Computed values

HSEsol run on PbSn2GeSe8 (P2/m, no. 10) finished: calculated bandgap energy = 0.00 eV
HSE06 hybrid DFT run on BiLaO2Se (P2_1/m, no. 11) finished: calculated bandgap energy = 3.10 eV
r2SCAN+D3(BJ) run on ZnNS3 (C2/m, no. 12) finished: calculated bandgap energy = 0.00 eV
HSE06+D3 run on YHTeSe (Pm) finished: calculated bandgap energy = 1.68 eV
r2SCANh run on Al3CuAs2Te2 (P-4m2, no. 115) finished: calculated bandgap energy = 1.68 eV
HSE06 hybrid DFT run on GaTl2LiF6 (P-3m1, no. 164) finished: calculated bandgap energy = 6.06 eV
r2SCAN+rVV10 run on corundum-type divanadium trioxide (R-3c, no. 167), uniaxial ε_[0001] = +2.4%, ε⊥ = 0 finished: calculated bandgap energy = 0.00 eV [experiment: unstrained V2O3 (phase not stated): band gap 0.66 eV (70 K)]
r2SCANh run on Ga2InPSb2 (I-4m2, no. 119) finished: calculated bandgap energy = 0.73 eV